Simulation summary

Task: estimate the DFT-HSE06 result for YH2Cl (11-20) [P6/mmm] (11.4 Å thick film).
Answer: conduction band minimum below the vacuum level 3.1 eV

Q: What does DFT-r2SCAN give for the point defect Br_O (4-fold site) in Ca2ZnO3 [Cmc21] (substitution level 1/24)?
A: The lattice parameter along the a axis is 11.34 angstrom, the length of lattice vector b is 6.625 angstrom, the cell parameter along the c axis is 4.832 angstrom, the average distance from the impurity site to the 4 nearest atoms is 2.627 angstrom and the volumetric strain based on volume per atom is 3.081 %.

Task: estimate the PBEsol+D3(BJ) result for SrTe3 (100) [P-421m] (11.6 Å thick film).
Answer: ionization energy 5.2 eV

Task: estimate the DFT-HSE06 result for the point defect Li_Sn in Cd3SnSe4 [I-42m] (substitution level 1/4) (remark: doubtful: it includes the strain energy of another functional's geometry).
Answer: ΔE_sub -2.1 eV

Q: What does DFT-r2SCAN give for a neutral P vacancy (site 3 of 6) in Al7P6As [R3m] (56-atom cell) (remark: doubtful: the moment doesn't fit the electron count, so bands are partly filled on this k-mesh)?
A: The total spin magnetic moment of the cell is 0.778 Bohr magnetons and the maximum local spin moment is 0.074 Bohr magnetons.

Task: estimate the rev-vdW-DF2 result for Pb2CdS3 (100) [Imm2] (6.3 Å thick film).
Answer: vacuum work function 4.6 eV

Q: What does DFT-PBEsol give for a neutral Cd vacancy in Mg3Cd2ZnTe6 [P-4m2] (48-atom cell, from the pure elements) (remark: doubtful)?
A: The E_form is 2.7 eV.

Q: What does BLYP give for the neutral point defect V_Sb in Ca4Sb2S [I-42d] (28-atom simulation cell, with respect to the elemental phases) (remark: doubtful: it includes the strain energy of another functional's geometry)?
A: The E_form is 3.5 eV.

Q: What does DFT-PBEsol give for the (10-10) surface of Y3Cu2In3 [P-62m] (19.4 Å film)?
A: The D(E) averaged from about 0.2 eV below to about 0.2 eV above E_F is 0.750 states/eV per atom.

Q: What does MVS give for La2Pt4GaAl3 [P-4m2]?
A: The D(E) averaged from about 0.4 eV below to about 0.4 eV above E_F is 0.671 states/eV per atom.

Q: What does r2SCAN+SOC give for the point defect Pb_Bi in Ba2Bi [I4/mmm] (substitution level 1/10) (remark: doubtful: it includes the strain energy of another functional's geometry)?
A: The ΔE_sub is 0.8 eV.

Task: estimate the DFT-r2SCAN result for the neutral point defect V_Sn (site 1 of 2) in ScCoSn4 [Fmmm] (24-atom supercell).
Answer: D(E) averaged from about 0.4 eV below to about 0.4 eV above E_F 0.531 states/eV per atom